With r2SCAN+rVV10, we obtain for orthorhombic CoRhBi$_2$ (space group Pmm2) a ρ$_{calc}$ of 10.63 g cm⁻³, an E$_{coh}$ per atom of 3.81 eV atom⁻¹ and a Fermi-level density of states of 0.679 per eV per atom.
Calculations on orthorhombic SnNbO$_3$ (space group Ima2) with r2SCAN+rVV10 yield a ρ$_{calc}$ of 5.75 g cm⁻³, a decomposition energy (negative if stable) of 128 meV atom⁻¹, an E$_{coh}$ per atom of 6.00 eV atom⁻¹ and a Fermi-level density of states of 0.29 per eV per atom.
Calculations on monoclinic ordered Sb$_2$Se$_{2.5}$S$_{0.5}$ (space group P2$_1$/m) with r2SCAN+rVV10 yield a ρ$_{calc}$ of 5.54 g cm⁻³, a decomposition energy (negative if stable) of 3 meV atom⁻¹ and an E$_{coh}$ per atom of 3.07 eV atom⁻¹.
Calculations on monoclinic Ni$_2$AlZr$_2$N$_5$ (space group Pm) with DFT (r2SCAN) yield a ρ$_{calc}$ of 5.01 g cm⁻³, a decomposition energy (negative if stable) of 118 meV atom⁻¹, an E$_{coh}$ per atom of 5.88 eV atom⁻¹ and a Fermi-level density of states of 0.27 per eV per atom.
With DFT (r2SCAN), we obtain for Y5C (space group C2/m) a ρ$_{calc}$ of 4.42 g cm⁻³, a decomposition energy (negative if stable) of 29 meV atom⁻¹, an E$_{coh}$ per atom of 4.88 eV atom⁻¹ and a Fermi-level density of states of 0.65 per eV per atom.
In the lab, MnSi (P213) shows a density of 5.9 g/cm³ (cubic). With DFT (r2SCAN), we obtain for FeSi-type manganese silicide a ρ$_{calc}$ of 5.83 g cm⁻³, a decomposition energy (negative if stable) of -11 meV atom⁻¹, an E$_{coh}$ per atom of 4.28 eV atom⁻¹ and a Fermi-level density of states of 0.25 per eV per atom.
With r2SCAN+rVV10, we obtain for monoclinic Sn$_2$SbO$_6$ (space group P2$_1$) a ρ$_{calc}$ of 6.81 g cm⁻³, a decomposition energy (negative if stable) of 15 meV atom⁻¹ and an E$_{coh}$ per atom of 4.79 eV atom⁻¹.
With DFT (r2SCAN), we obtain for NiCu6Sn (space group Pmmn) (no spin) a ρ$_{calc}$ of 9.17 g cm⁻³, an E$_{coh}$ per atom of 3.94 eV atom⁻¹ and a Fermi-level density of states of 0.356 per eV per atom.
Calculations on monoclinic SrSmCrRuO$_6$ (space group P2/c) with DFT (r2SCAN) yield a ρ$_{calc}$ of 6.94 g cm⁻³.
With r2SCAN+rVV10, we obtain for triclinic ScTaO$_3$S (space group P$\bar{1}$) a ρ$_{calc}$ of 6.35 g cm⁻³, a decomposition energy (negative if stable) of 62 meV atom⁻¹ and an E$_{coh}$ per atom of 7.00 eV atom⁻¹.
With DFT (r2SCAN), we obtain for Al3SbO6 (space group Cmc21) a ρ$_{calc}$ of 4.27 g cm⁻³, a decomposition energy (negative if stable) of 9 meV atom⁻¹ and an E$_{coh}$ per atom of 5.87 eV atom⁻¹.
With DFT (r2SCAN), we obtain for trigonal InW$_6$O$_6$ (space group P$\bar{3}$1m) a ρ$_{calc}$ of 11.19 g cm⁻³, an E$_{coh}$ per atom of 6.53 eV atom⁻¹ and a Fermi-level density of states of 0.153 per eV per atom.
With DFT (r2SCAN), we obtain for NPbTi₃ (space group No. 221) a ρ$_{calc}$ of 7.95 g cm⁻³, a decomposition energy (negative if stable) of 105 meV atom⁻¹, an E$_{coh}$ per atom of 5.16 eV atom⁻¹ and a Fermi-level density of states of 0.73 per eV per atom.
Calculations on triclinic Cu$_2$Zr$_2$O$_5$ (space group P$\bar{1}$) with DFT (r2SCAN) yield a ρ$_{calc}$ of 5.74 g cm⁻³, a decomposition energy (negative if stable) of 179 meV atom⁻¹ and an E$_{coh}$ per atom of 6.20 eV atom⁻¹.
With r2SCAN+U, we obtain for rhombohedral yttrium orthoborate (space group R$\bar{3}$c) a ρ$_{calc}$ of 4.13 g cm⁻³.
Calculations on cubic caesium hexafluoronickelate(IV) (space group Fm$\bar{3}$m) with r2SCAN+U yield a ρ$_{calc}$ of 4.14 g cm⁻³ and a decomposition energy (negative if stable) of -108 meV atom⁻¹.
Calculations on rhombohedral PtGaO$_2$ (space group R$\bar{3}$m) with DFT (r2SCAN) yield a ρ$_{calc}$ of 11.00 g cm⁻³, a decomposition energy (negative if stable) of 32 meV atom⁻¹, an E$_{coh}$ per atom of 4.95 eV atom⁻¹ and a Fermi-level density of states of 0.12 per eV per atom.
Calculations on monoclinic Mg$_2$VSe$_4$F (space group Pm) with r2SCAN+rVV10 yield a ρ$_{calc}$ of 4.43 g cm⁻³, a decomposition energy (negative if stable) of 122 meV atom⁻¹, an E$_{coh}$ per atom of 4.02 eV atom⁻¹ and a Fermi-level density of states of 0.10 per eV per atom.
Calculations on cubic HfOs$_3$B (space group Pm$\bar{3}$m) with DFT-PBEsol yield a ρ$_{calc}$ of 18.30 g cm⁻³, a decomposition energy (negative if stable) of 167 meV atom⁻¹ and a Fermi-level density of states of 0.51 per eV per atom.
Calculations on monoclinic Li$_2$MgAs$_2$ (space group Cm) with r2SCAN+rVV10 yield a ρ$_{calc}$ of 3.46 g cm⁻³, a decomposition energy (negative if stable) of 83 meV atom⁻¹, an E$_{coh}$ per atom of 2.91 eV atom⁻¹ and a Fermi-level density of states of 0.11 per eV per atom.
Calculations on monoclinic Zr$_3$MoN$_5$ (space group C2/m) with DFT (r2SCAN) yield a ρ$_{calc}$ of 6.86 g cm⁻³, a decomposition energy (negative if stable) of 95 meV atom⁻¹, an E$_{coh}$ per atom of 6.62 eV atom⁻¹ and a Fermi-level density of states of 0.06 per eV per atom.
As measured, GeF4 (I-43m) has a density of 3.148 g/cm³ (solid). Calculations on cubic germanium(IV) fluoride (space group I$\bar{4}$3m) with DFT (r2SCAN) yield a ρ$_{calc}$ of 3.15 g cm⁻³, a decomposition energy (negative if stable) of -601 meV atom⁻¹ and an E$_{coh}$ per atom of 4.01 eV atom⁻¹.
With r2SCAN+rVV10, we obtain for triclinic Cu$_2$Fe$_2$WS$_5$ (space group P$\bar{1}$) a ρ$_{calc}$ of 5.54 g cm⁻³, a decomposition energy (negative if stable) of 72 meV atom⁻¹, an E$_{coh}$ per atom of 4.72 eV atom⁻¹ and a Fermi-level density of states of 0.17 per eV per atom.
Calculations on FePdSnGeS4 (space group P21/c) with r2SCAN+rVV10 yield a ρ$_{calc}$ of 5.66 g cm⁻³, a decomposition energy (negative if stable) of 58 meV atom⁻¹ and an E$_{coh}$ per atom of 4.13 eV atom⁻¹.